DFT results

We ran r2SCAN+rVV10 on the ligand transfer F* + BBr3 → Br* + BFBr2, which hands Br to a top Al atom (originally bonded to 5 F) on α-AlF3(01-12) at its fivefold site (1.92 nm² cell) and found that its Br-Al separation at the saddle point (bond formed in the reaction) is 2.38 angstrom, its B-F separation at the saddle point (bond formed in the reaction) is 1.33 angstrom, its r(B-Br) at the TS, bond broken is 3.36 angstrom, its r(F-Al) at the TS, bond broken is 2.60 angstrom and its minimum possible magnitude of the TS imaginary frequency is 41 cm^-1.